First-principles data

With DFT-r2SCAN, we obtain for hexagonal Sn4CdTe5 (#187) a density of electronic states g(E) within roughly 0.4 eV on either side of the Fermi level of 0.140 states/eV per atom.

With rMS-RPBEl, we obtain for orthorhombic Li3PSe4 (#31) (-2.4% biaxial strain parallel to (010)) (remark: doubtful) a harmonic mean of the directional hole effective masses of 1.456 m₀.

Calculations on rhombohedral BaNiBr6 (#166) with PET-OMAD-S (machine-learned potential) yield a single-crystal elastic constant C44 of 15.65 GPa, a VRH Poisson's ratio of 0.308, a longitudinal sound speed in the polycrystalline material of 2.818 km s⁻¹, a transverse sound velocity vt of the polycrystalline aggregate of 1.483 km s⁻¹ and a ΘD (elastic) of 163.8 K.

With MACE-MPA-0 (machine-learned potential), we obtain for tetragonal Sr2BaBN3 (#123) a single-crystal elastic constant C11 of 103.5 GPa, a single-crystal elastic constant C12 of 28.89 GPa, a single-crystal elastic constant C13 of 29.14 GPa, a single-crystal elastic constant C33 of 141.0 GPa and a single-crystal elastic constant C44 of -10.24 GPa.